Simulation summary

Ag2SiS3 (Cmc2_1, No. 36), (100) surface, 5.7 Å film by HSE12s (remark: doubtful: it includes the strain energy of another functional's geometry) -> surface energy 0.16 J/m²
Ta2NbSe12I (P-42_1c, No. 114) by GW (G₀W₀@r2SCAN) (remark: doubtful: the cells may differ in a second way, such as a distortion that only some of them made, so their differences needn't come from the stated change) -> theoretical band gap 0.78 eV
Cd2Hg3Te5 (Imm2, No. 44), (100) surface, 4.6 Å film by DFT-HSE06 -> electron affinity 3.37 eV
Ag3PSe4 (Pmn21), (100) surface, 15.7 Å film by DFT-PBEsol -> ionization potential 5.23 eV
BaPt4Si4 (I4/m, No. 87), cesium replacing barium, 1 in 4 by r2SCAN+SOC -> density of states within about 0.4 eV of the Fermi level 0.214 states/eV per atom
HfTaSe (P4/nmm, No. 129), niobium replacing tantalum, 1 in 8 by optB88-vdW -> density of states within about 0.4 eV of the Fermi level 0.581 states/eV per atom
TlNbOF4 (C2, No. 5), (100) surface, 13.9 Å film by DFT-r2SCAN -> ionization potential 8.22 eV
Ta2Pt9Al (P4/mmm), neutral C interstitial, 24-atom cell by BLYP -> density of states within about 0.4 eV of the Fermi level 0.497 states/eV per atom
TaWO4 (Pmn21), (100) surface, 5.5 Å film by DFT-HSE06 -> ionization potential 4.53 eV
HfZrC (P3m1, No. 156), nitrogen replacing carbon, 1 in 9 by r2SCAN+D3(BJ)-ATM -> density of states within about 0.4 eV of the Fermi level 0.696 states/eV per atom
CuZn2P2O8 (P-1, No. 2) by r2SCAN+D3(BJ) -> largest spin moment on one atom 0.704 μB
Hf4TaNb3N8 (Pm, No. 6), neutral hafnium vacancy (site 2 of 4), 32-atom cell by r2SCAN-L -> density of states within about 0.4 eV of the Fermi level 0.347 states/eV per atom
ZrTaNi4Si4 (Cmmm) by HISS -> density of states within about 0.4 eV of the Fermi level 0.323 states/eV per atom, energy of mixing from TaNi2Si2 and ZrNi2Si2 in the I4/mmm structure 10.77 meV/atom
V2WFe (Fm-3m, No. 225), (110) surface, 6.2 Å film by DFT (LDA) (remark: doubtful: it includes the strain energy of another functional's geometry) -> surface energy 3.65 J/m²
In2BiSe (Fddd) by DFT-HSE06 -> density of states within about 0.4 eV of the Fermi level 0.271 states/eV per atom
MgCd4O5 (I4/m, No. 87) by optPBE-vdW -> density of states within about 0.4 eV of the Fermi level 0.193 states/eV per atom
LaCoPdP2, (110) film, about 8 Å thick ({100} on the underlying tetragonal axes), with Ru for the outermost Co by HISS -> theoretical band gap 0.00 eV
Ga3AlNP3 (Pmm2, No. 25) by DD-RSH-CAM -> theoretical widest gap near the Fermi level 1.572 eV, theoretical gap between filled and empty levels 1.572 eV
V5B2P (I4/mcm, No. 140), neutral vanadium on the phosphorus site, 32-atom cell by DFT-HSE06 -> density of states within about 0.4 eV of the Fermi level 0.307 states/eV per atom
Ga2Al3As2Sb3 (R3m, No. 160) by DFT-PBEsol (remark: without LO-TO splitting) -> top optical phonon 356 cm⁻¹
Cs3H2F (P-3m1, No. 164), neutral interstitial cesium, 24-atom cell by DFT-r2SCAN -> largest shift of a host atom 0.778 Å
Sr3NiIrO6 (R-3c, No. 167), indium replacing nickel, 1 in 4 by DFT-r2SCAN -> substitution energy -1.57 eV
ZrPtPd2 (P4/mmm), Na substituting for Zr, 1 in 8 by DFT-PBEsol (remark: doubtful: the average over energy may be far from the value at the Fermi level itself, and can even change the other way) -> density of states within about 0.4 eV of the Fermi level 0.335 states/eV per atom
In4Ga2Te3Se3 (Cm, No. 8) by DFT (LDA) -> theoretical widest gap near the Fermi level 0.206 eV, theoretical gap between filled and empty levels 0.206 eV
LaScNi2Si2 (P-3m1), (11-20) surface, 6.2 Å film by DFT-HSE06 (remark: doubtful: it includes the strain energy of another functional's geometry) -> surface energy 1.69 J/m²
Pb2Sn4S3Se3 (P-3m1, No. 164), (10-10) surface, 10.8 Å film by DFT-PBEsol -> surface energy 0.39 J/m²
D022 TaPd3 (I4/mmm, No. 139), calcium replacing palladium (site 2 of 2), 1 in 27 by vdW-DF3-opt1 (remark: doubtful: it includes the strain energy of another functional's geometry) -> substitution energy 2.20 eV
SnGe3O8 (P2/m), Zr substituting for Sn, 1 in 4 by HSE12 -> theoretical widest gap near the Fermi level 4.234 eV, theoretical gap between filled and empty levels 4.234 eV
CdIn2GeN4 (I-42m), neutral N vacancy, 32-atom cell by DFT-HSE06 -> theoretical widest gap near the Fermi level 1.645 eV, theoretical gap between filled and empty levels 0.000 eV
YbAuIn (P-62m, No. 189), (10-10) surface, 6.7 Å film by DFT-HSE06 -> theoretical band gap 0.00 eV
In3Al2NP4 (Cm, No. 8) by SCAN+rVV10 -> theoretical widest gap near the Fermi level 0.397 eV, theoretical gap between filled and empty levels 0.397 eV
CuZrP2 (P4/nmm, No. 129) by DFT-PBEsol -> elastic constant C33 229.8 GPa, elastic constant C44 64.70 GPa, Poisson's ratio (Hill average) 0.294, longitudinal speed of sound in a polycrystal 6.337 km/s, transverse speed of sound in a polycrystal 3.425 km/s, elastic Debye temperature 465.5 K